BaPtAs2 (#63), (131) surface by r²SCAN+rVV10 => surface energy 0.79 J/m2
Ba3(BO3)As (#194) by diffusion Monte Carlo on cohesion (with LDA's fixed nodes, against r²SCAN) => correction by diffusion Monte Carlo to the cohesive energy -0.02 eV per atom
hafnium germanate (#141), temperature: 1200 by PET-MAD corrected by r²SCAN => difference between the largest and the smallest expansion along the cell's axes, from 300 K to 1200 K, in dynamics under a potential corrected by DFT 3.8 10⁻⁶/K, size of the mean linear thermal expansion from 300 to 1200 K 5.21 10⁻⁶/K
K2NaH2IO6·4H2O (#2), (001) surface by DFT-r2SCAN => surface energy 0.26 J/m2